First-principles data

We ran HSE06-D3(BJ)//r2SCAN+rVV10 with a CCSD(T) cluster correction on the etch step (*O)3Si(OH) + HF(g) → (*O)2SiF(OH) + *OH (HF breaking the Si-O back bond) on α-quartz SiO₂(101̄0) at 7.6 vicinal silanol groups/nm² (periodic slab with a lateral area of 1.31 nm²) (remark: not checked against measurements) and found that its energy of adsorption before reaction (negative = favourable) is -0.63 eV.